Simulation summary

crystal, system, method, remark, most negative thermodynamically stable charge state [e]
baddeleyite-type hafnium dioxide, defect pair of substitutional carbon on the oxygen site and lithium in an interstitial position (C_O–Li_i), hybrid DFT (HSE06), shallow levels aren't counted, -1